| formula | symmetry | case | method | remark | result |
|---|---|---|---|---|---|
| free-standing 1H-WS2 monolayer with one top-face S monovacancy and a single P atom on the sheet | - | at the transition state for passing through | r²SCAN+rVV10 | bonds of the sheet break open; new bonds form within the sheet; a lower path may be missing | sheet deformation energy 5.96 eV; net spin moment 1 μ_B |
| zinc-blende GaSb | F-43m | Er on Ga's site, neutral, Er relaxed off the site, like an interstitial beside a vacancy | r²SCAN | - | Er–Sb distance for the 3 nearest Sb atoms among the neighbors of Er and of its initial site 2.93 angstrom; Er–Sb bond-stretching force constant k (3 closest Sb among the neighbours of Er and of its original site) 4.7 eV/Å²; Er–Ga distance for the 3 nearest Ga atoms among the neighbors of Er and of its initial site 2.99 angstrom; Er–Ga bond-stretching force constant k (3 closest Ga among the neighbours of Er and of its original site) 2.5 eV/Å²; erbium–antimony separation for the 4th to 6th nearest Sb atoms in the combined coordination environment of Er and its original site 3.28 angstrom; Er–Sb stretching force constant for the 4th to 6th nearest Sb among the neighbors of Er and of its initial site 1.2 eV/Å² |
| bare W(110) | - | one impact of a neutral 25 eV Xe atom, incident along the normal, aimed at a point 0.1 Å from the highest W atom, on a line that passes 0.10 Å from W at the top and 1.48 Å from W 2.1 Å below the top, slab at 0 K, at the moment of the greatest force on the projectile | r²SCAN molecular dynamics | one trajectory, not a mean | net force on the projectile 57.1 eV/Å; distance from the impinging particle to its closest tungsten neighbor 1.82 angstrom; projectile depth below the topmost host atom (negative if above) -1.67 angstrom; projectile kinetic energy Ek 2.66 eV |
| CHCCHO adsorbed on Rh(100) | - | - | detailed balance with unit sticking on rev-vdW-DF2 | this method missed its lab check on binding energies | log10 of the rate constant for desorption in s⁻¹ at 200 °C -23.4; log10 of the rate constant for desorption in s⁻¹ at 300 °C -15.9; log10 of the rate constant for desorption in s⁻¹ at 400 °C -10.7 |
| sapphire (Al2O3) | - | complex formed by a Cl dopant on an O site and a F dopant on an O site, charge -1, spin 1/2, about C1 symmetry, nucleus: O with 3 Al at 1.76 to 1.85 Å, 2.6 Å from the atom with the most spin | PBEsol on HSE06 geometries | this charge is never the stable one | a_iso(¹⁷O) -56.7 MHz; uniaxial hyperfine constant b of the oxygen-17 nucleus (A∥ = a + 2b) -6.45 MHz; CQ(¹⁷O) 3.18 MHz; spin-up minus spin-down electron count in the atom's Voronoi cell 0.048 electrons |
| RhSi | Pnma, #62 | freestanding [100]-oriented nanowire, 0.94 nm in diameter,, 28 atoms per repeat, as Rh14Si14 | r²SCAN | partly reconstructed from the ideal cut | electronic density of states at the Fermi energy, N(EF) 0.419 states/(eV atom) |
| otherwise Cl-passivated Ge(001)-2×1 surface | - | reaction GeCl4(g) → GeCl3* + Cl* (dissociative adsorption) at the two atoms of one dimer (bare Ge and bare Ge), 2.56 nm² cell | transition-state theory on rev-vdW-DF2//r²SCAN+rVV10 | r2SCAN+rVV10 missed its lab check on barriers | log₁₀ of the rate of crossing the barrier from the gas, per free site, in s⁻¹, at p = 1 Torr and T = 300 °C 1.1; log₁₀ of the rate of crossing the barrier from the gas, per free site, in s⁻¹, at p = 1 Torr and T = 400 °C 1.2; log₁₀ of the rate of crossing the barrier from the gas, per free site, in s⁻¹, at p = 1 Torr and T = 500 °C 1.2; base-10 logarithm of the rate constant (s⁻¹) at 300 °C, with the adsorbed state as the initial state 7.5; base-10 logarithm of the rate constant (s⁻¹) at 400 °C, with the adsorbed state as the initial state 8.2; base-10 logarithm of the rate constant (s⁻¹) at 500 °C, with the adsorbed state as the initial state 8.7 |
| the reaction chd* → cyclo[CH2CHCHCHCHCH]* + H* on Ru(0001) precovered with 11.8 H per nm² | - | 1.02 nm² cell, chd: 1,3-cyclohexadiene | harmonic transition-state theory on RPBE//rev-vdW-DF2 | any barrier to entering the layer is left out; may be too fast, as any rise to the separated fragments isn't counted | log10 of the reactive sticking coefficient at 300 °C, neglecting site blocking by the layer -8.8 |